Computed values

At the RS-DDH level, C4H5N3O2 (P1) (P = 4.5 GPa) shows a calculated Eg of 4.01 eV.